Computed values

Q: What does the study of a defect (r2SCAN, against HSE06's band edges) give for a Ni_{i} center in 2H-CSi?
A: The E_f(defect) at EF = (EV + EC)/2 for the most favorable chemical potentials is 4.86 eV and the ΔEf of the interstitial (EF at mid-gap, μ of the pure element) is 4.37 eV.

Task: estimate the r2SCAN result for O16Pt3S4V (P-1, no. 2) (remark: the magnetic order is undecided).
Answer: net magnetic moment μ 0.12 μB/atom

Task: estimate the r2SCAN result for the (110) Al2CaO4 surface (Pna21, no. 33).
Answer: surface formation energy 1.09 J/m2

Q: What does r2SCAN+U give for CuZn7Ni8O16 (C2/m)?
A: The B0 is 199 GPa.

Task: estimate the r2SCAN result for the (20-1) Ge3Hf3Ni surface (C2/m, no. 12).
Answer: ΔE_F* (r2SCAN) -1.639 eV

Q: What does r2SCANh give for As32Be16ReSn15 (P-4, no. 81)?
A: The calculated bandgap energy is 0.91 eV.

Q: What does r2SCAN+rVV10 give for CrI2Cl (C2/m)?
A: The exfoliation energy normalised by in-plane area is 12.9 meV/Å².

Task: estimate the r2SCAN result for the (111) CsN2W surface (Fd-3m, no. 227).
Answer: surface formation energy 0.50 J/m2

Q: What does r2SCAN give for La2ScGaO6 (P21/c)?
A: The net magnetic moment μ is 0.00 μB/atom.

Task: estimate the r2SCAN result for the (101) Ag12Ba surface (I4/mmm, no. 139) (remark: on the BaAg4 side of (101), next to Ag and Ba).
Answer: r²SCAN barrier height Eb for dissociative chemisorption of gaseous H2O 0.16 eV, Ea(H2O* dissociation, r2SCAN) 0.89 eV, r2SCAN transition-state energy for H2O dissociation 0.156 eV and r2SCAN final-state (FS) energy of H2O split into neighbouring adsorbates -0.88 eV

Q: What does r2SCAN+rVV10 give for the (101) GeLi2PbS4 surface (I-42m, no. 121)?
A: The surface formation energy is 0.48 J/m2.

Q: What does r2SCAN give for the (110) tetragonal tungsten bronze Ba3Nb5O15 surface?
A: The WF is 2.40 eV.

Task: estimate the r2SCAN result for La4O9Ra3 (Cc, no. 9).
Answer: net magnetic moment μ 0.00 μB/atom

Task: estimate the band alignment in G0W0 (on r2SCAN's bands) result for the (100) CaNd2Te4 surface (I-42d, no. 122) (remark: 4f levels left out).
Answer: G₀W₀ ionisation potential (IP) 5.29 eV and one-shot GW electron affinity at the most stable facet 3.18 eV

Q: What does r2SCAN give for the (10-1) GaSe5Y6 surface (C2/m, no. 12)?
A: The WF is 2.81 eV.

Q: What does r2SCAN give for NaSi (C2/c, no. 15)?
A: The theoretical density is 1.79 g/cm3, the energy above the convex hull of competing phases is -62 meV per atom and the atomisation energy per atom is 2.94 eV/atom.

Q: What does r2SCAN give for Zr3Zn3N (Fd-3m)?
A: The B0 is 139 GPa.

Task: estimate the r2SCAN result for the (0001) surface of Ba3Cr2O8 (R-3m).
Answer: adsorption energy of intact H2 (r²SCAN) -0.09 eV

Task: estimate the band alignment (HSE06, as a correction to r2SCAN+rVV10) result for the (111) AgCl6Cs2Sc surface (Fm-3m, no. 225) (remark: about 0.8 eV less on a face of like energy).
Answer: band-edge overpotential for oxygen evolution χ(O₂) at pH 7 (HSE06) 1.77 eV and minimum HSE06 band-edge margin of the lowest-energy surface for straddling the water redox potentials at neutral pH 1.77 eV

Task: estimate the r2SCAN result for Ca2Ni3Si2 (Pmma).
Answer: shear modulus 46 GPa and elastic modulus 117 GPa

Task: estimate the r2SCAN+rVV10 result for the (10-14) surface of Y2SiTe (R-3m).
Answer: WF 3.99 eV

Task: estimate the r2SCAN result for a Ne_{i} center in Fe2GeSi (P4/mmm, no. 123) (remark: with one Fe atom pushed out of its site).
Answer: change in cell volume induced by one extra neon atom 67.8 Å3

Q: What does HSE06 give for Ba16Hf3O48SiTi12 (I4mm, no. 107)?
A: The volume is 13.1 A^3/atom.

Task: estimate the r2SCAN result for IrSiSr2 (Pnma, no. 62).
Answer: calculated bandgap energy 0.00 eV

Q: What does the study of adsorption in HSE06 (starting from r2SCAN+rVV10's structures) give for the (001) ClCuSeTe surface (P21/c, no. 14)?
A: The CO adsorption energy (HSE06) is -0.03 eV.

Task: estimate the r2SCAN result for Al2Ge2Yb (P-3m1, no. 164).
Answer: formation energy -0.50 eV/atom

Task: estimate the r2SCAN+U result for As4Ni3O16Zn3 (P21/c, no. 14).
Answer: theoretical density 4.95 g/cm3 and energy above the convex hull of competing phases 49 meV per atom

Task: estimate the r2SCAN result for GaIr7O48Sr24 (P-1, no. 2).
Answer: shear modulus 43 GPa and elastic modulus 112 GPa

Q: What does r2SCAN+rVV10 give for InTe3Y4 (Pm-3m, no. 221)?
A: The shear modulus is 33 GPa and the elastic modulus is 85 GPa.

Q: What does r2SCAN+rVV10 give for TlEr3Te2 (C2/m)?
A: The theoretical density is 9.37 g/cm3, the energy above the convex hull of competing phases is 12 meV per atom and the Fermi-level density of states is 0.23 per eV per atom.

Task: estimate the r2SCAN result for Ga5Pb (Cmmm).
Answer: volume 20.7 A^3/atom

Q: What does r2SCAN+rVV10 give for C6H4O4N2 (P-1, no. 2)?
A: The B0 is 25 GPa.